First-principles data

[DFT (r2SCAN)] KNaCeCl6 (space group Cm) (remark: doubtful): harmonic mean of the directional hole effective masses = 3.691 m₀
[DFT (PBEsol)] orthorhombic LaInO3, +2.4% biaxial strain parallel to (001), zero out-of-plane strain (remark: doubtful): harmonic mean of the directional hole effective masses = 1.171 m₀